With RPBE//rev-vdW-DF2, we obtain for the reaction Rh(acac)2* → Rh(acac)* + acac* on Rh(100) (acac: acetylacetonate) (remark: this method puts whole depositions too far uphill) a ΔEr (each adsorbed species calculated separately) of -0.42 eV.
With optB88-vdW//rev-vdW-DF2, we obtain for the reaction CHCHCCH* → C2H2* + CHC* on Ir(100) (remark: not checked against measurements) a ΔEr (each adsorbed species calculated separately) of -0.25 eV.
Calculations on the reaction CH3CH2OH* → CH3CH2O* + H* on Ru(0001) precovered with 1.9 chd per nm² (1.59 nm² cell, chd: 1,3-cyclohexadiene) with RPBE//rev-vdW-DF2 (remark: not checked against measurements) yield a ΔEr (each adsorbed species calculated separately) of -0.57 eV.